DFT results

Xe (P63/mmc); PET-OMat-S+D3(BJ) (machine-learned potential); E − E$_{fcc}$ 1.34 meV atom⁻¹
krypton (P6$_{3}$/mmc, No. 194); PBEsol+D3(BJ); E − E$_{fcc}$ 0.01 meV atom⁻¹
bcc ruthenium; MACE-MPA-0 (machine-learned potential); E − E$_{fcc}$ 507.2 meV atom⁻¹
hcp copper; rSCAN (remark: doubtful: it includes the strain energy of another functional's geometry); E − E$_{fcc}$ 6.81 meV atom⁻¹
argon (R$\bar{3}$m, No. 166); rev-vdW-DF2; E − E$_{fcc}$ -0.06 meV atom⁻¹